## Hf2ZnC (R-3m, #166), (11-20)-oriented surface, slab thickness = 4.9 Å
r2SCAN+D3(BJ) results
density of states N(E) averaged over approximately E_F ± 0.2 eV: 0.908 states/eV per atom

## TaV5W4 (P4/mmm, #123), (101)-oriented surface, slab thickness = 9.0 Å
r2SCAN results
density of states N(E) averaged over approximately E_F ± 0.2 eV: 0.951 states/eV per atom

## CoPtNi3 (R3m, #160), (11-20)-oriented surface, slab thickness = 6.4 Å
LDA results
density of states N(E) averaged over approximately E_F ± 0.2 eV: 1.569 states/eV per atom
near-E_F spin polarization: -67.41 %
largest local spin magnetic moment μ_spin: 1.912 μ_B

## Co2Sb3 (R-3c)
r2SCAN results
density of states N(E) averaged over approximately E_F ± 0.2 eV: 0.786 states/eV per atom

## DyAgSb2 (P4/nmm, #129), (101)-oriented surface, slab thickness = 7.9 Å
PBEsol results
density of states N(E) averaged over approximately E_F ± 0.2 eV: 1.966 states/eV per atom
near-E_F spin polarization: -79.51 %
largest local spin magnetic moment μ_spin: 4.641 μ_B

## ZrCu2In (Fm-3m)
r2SCAN results
density of states N(E) averaged over approximately E_F ± 0.2 eV: 0.312 states/eV per atom
⟨v_F⟩: 7.336 10⁵ m/s

## HfTiNbN3 (P3m1, #156)
PBEsol results
density of states N(E) averaged over approximately E_F ± 0.2 eV: 0.379 states/eV per atom
arithmetic mean of the Voigt and Reuss shear moduli: 173.8 GPa
Young's modulus (Voigt–Reuss–Hill average): 436.4 GPa
single-crystal elastic constant C11: 509.3 GPa
single-crystal elastic constant C12: 157.1 GPa
single-crystal elastic constant C13: 218.5 GPa

## ordered Ta0.25Nb0.75Ru (P4/mmm, #123), (110)-oriented surface, slab thickness = 6.4 Å
HSE12s results
density of states N(E) averaged over approximately E_F ± 0.2 eV: 0.526 states/eV per atom

## Ti2InN MAX phase, (10-10)-oriented surface, slab thickness = 13.2 Å
r2SCAN results
density of states N(E) averaged over approximately E_F ± 0.2 eV: 0.745 states/eV per atom

## TaNb2Al (P4/mmm, #123), (110)-oriented surface, slab thickness = 7.2 Å
r2SCAN+SOC results
density of states N(E) averaged over approximately E_F ± 0.2 eV: 1.092 states/eV per atom

## V4C2PS (P-6m2, #187), (11-20)-oriented surface, slab thickness = 7.6 Å
HSE06 results
density of states N(E) averaged over approximately E_F ± 0.2 eV: 0.410 states/eV per atom

## Th2Ge, (101) film, roughly 12 Å in thickness, outermost Ge sites occupied by Sn
r2SCAN results
density of states N(E) averaged over approximately E_F ± 0.2 eV: 1.011 states/eV per atom

## Au2In6Sn (P-3m1, #164), (10-10)-oriented surface, slab thickness = 4.0 Å
r2SCAN results
remark: doubtful
density of states N(E) averaged over approximately E_F ± 0.2 eV: 0.493 states/eV per atom

## Sc4RhPt2Zn (R-3m, #166)
PBEsol results
density of states N(E) averaged over approximately E_F ± 0.2 eV: 0.581 states/eV per atom
arithmetic mean of the Voigt and Reuss shear moduli: 51.20 GPa
Young's modulus (Voigt–Reuss–Hill average): 136.1 GPa
single-crystal elastic constant C11: 204.9 GPa
single-crystal elastic constant C12: 100.6 GPa
single-crystal elastic constant C13: 93.78 GPa

## LaYInGa (P4mm, #99), (110)-oriented surface, slab thickness = 10.4 Å
HSE06 results
density of states N(E) averaged over approximately E_F ± 0.2 eV: 0.589 states/eV per atom

## Hf2Ga2Al (Fdd2), (100) surface, 9.3 Å film
PBEsol results
density of states N(E) averaged over approximately E_F ± 0.2 eV: 0.652 states/eV per atom

## Pt2B, (10-11) film, roughly 10 Å in thickness, outermost Pt sites occupied by Pd
HSE06 results
density of states N(E) averaged over approximately E_F ± 0.2 eV: 0.238 states/eV per atom

## Pt3Au2, (0001) film, ≈12-Å-thick layer, film plane {111} in the underlying cubic frame
r2SCAN results
density of states N(E) averaged over approximately E_F ± 0.2 eV: 0.756 states/eV per atom

## Ta4Pd (Fmmm, #69)
r2SCAN-L results
density of states N(E) averaged over approximately E_F ± 0.2 eV: 1.021 states/eV per atom

## Sb5Se8 (F-43m, #216), (001)-oriented surface, slab thickness = 11.7 Å
r2SCAN results
density of states N(E) averaged over approximately E_F ± 0.2 eV: 0.320 states/eV per atom

## WPd3Cu2 (P4/mmm, #123), (110)-oriented surface, slab thickness = 5.9 Å
HSE06 results
density of states N(E) averaged over approximately E_F ± 0.2 eV: 0.418 states/eV per atom

## Mg5Au3 (I4/mcm, #140), (100)-oriented surface, slab thickness = 10.6 Å
TASK results
density of states N(E) averaged over approximately E_F ± 0.2 eV: 0.349 states/eV per atom

## RhZn2Ga (P63/mmc)
PBEsol results
density of states N(E) averaged over approximately E_F ± 0.2 eV: 0.455 states/eV per atom
arithmetic mean of the Voigt and Reuss shear moduli: 44.09 GPa
Young's modulus (Voigt–Reuss–Hill average): 119.1 GPa
single-crystal elastic constant C11: 218.0 GPa
single-crystal elastic constant C12: 121.5 GPa
single-crystal elastic constant C13: 88.20 GPa

## TiPt4, (001) film, ~14 Å thick, indexed on the ordered crystal's axes, outermost Pt replaced by Ir
HISS+SOC results
density of states N(E) averaged over approximately E_F ± 0.2 eV: 0.503 states/eV per atom

## MgIn2 (Cm, #8), (010)-oriented surface, slab thickness = 6.7 Å
r2SCAN results
density of states N(E) averaged over approximately E_F ± 0.2 eV: 0.353 states/eV per atom

## Ba6Mg2In (Fmmm, #69)
SG4 results
density of states N(E) averaged over approximately E_F ± 0.2 eV: 1.000 states/eV per atom

## MoRh3Al2 (P4/mmm, #123), (110)-oriented surface, slab thickness = 4.0 Å
PBEsol results
remark: doubtful
density of states N(E) averaged over approximately E_F ± 0.2 eV: 1.011 states/eV per atom

## MnNi5 (Cmmm)
PBEsol+SOC results
density of states N(E) averaged over approximately E_F ± 0.2 eV: 1.186 states/eV per atom
largest local spin magnetic moment μ_spin: 3.066 μ_B
maximum absolute site-resolved orbital moment m_orb: 0.036 μ_B

## Au3Sn2Ge2 (C2/m), (001) surface, 6.2 Å film
PBEsol results
density of states N(E) averaged over approximately E_F ± 0.2 eV: 0.468 states/eV per atom

## platinum ditelluride (P63mc, #186), sheet, layer count 3
LDA (VWN) results
density of states N(E) averaged over approximately E_F ± 0.2 eV: 0.284 states/eV per atom

## Y4Ga2O (I4/mmm), (100) surface, 4.5 Å film
BEEF-vdW results
density of states N(E) averaged over approximately E_F ± 0.2 eV: 0.600 states/eV per atom

## ZrCoC (P-62m, #189), (10-10)-oriented surface, slab thickness = 10.3 Å
HSE12s results
density of states N(E) averaged over approximately E_F ± 0.2 eV: 0.219 states/eV per atom
near-E_F spin polarization: 10.48 %
largest local spin magnetic moment μ_spin: 2.212 μ_B